Calculated properties

r²SCAN gives a neutral strontium vacancy defect (Vac_Sr) (next to 8 Ag and 4 Si) in AgSrSi (I4̄m2) (30-atom cell, from the pure elements) a formation energy of 3.09 eV.
r²SCAN+D3(BJ)-ATM predicts that a neutral selenium vacancy defect (Vac_Se) (site 1 of 2) in SnSSe (R3m) (24-atom cell, from the pure elements) (remark: doubtful: it includes the strain energy of another functional's geometry) has a formation energy of 1.50 eV.
r²SCAN+D3(BJ) gives a neutral Se vacancy (site 7 of 7) in In5Ga3TeSe7 (P3m1) (48-atom cell, from the pure elements) a formation energy of 3.58 eV.
GGA-PBEsol gives a neutral As vacancy (site 2 of 5) in In6GaAs5Sb2 (Cm) (42-atom cell, from the pure elements) a formation energy of 2.43 eV.
optB86b-vdW gives a neutral C interstitial in Hf3TaAl2C2 (P3m1) (32-atom cell, from the pure elements) (remark: doubtful: it includes the strain energy of another functional's geometry) a formation energy of 0.89 eV.
LDA gives a neutral boron vacancy defect (Vac_B) in Ir₂Ca₃B (C2/c) (24-atom cell, from the pure elements) (remark: doubtful: it includes the strain energy of another functional's geometry) a formation energy of 1.87 eV.
r²SCAN predicts that a neutral silver vacancy defect (Vac_Ag) in AgAuS₄ (P2/c) (24-atom cell, from the pure elements) has a formation energy of 0.90 eV.
HSE gives a neutral tellurium vacancy defect (Vac_Te) in BiY₂Te (R3̄m) (28-atom cell, from the pure elements) (remark: doubtful: it includes the strain energy of another functional's geometry) a formation energy of 4.01 eV.